cubic In<sub>16</sub>CAs<sub>15</sub> [I-43m, no. 217]
functional: r2SCAN+rVV10
E<sub>f</sub>: -0.26 eV/atom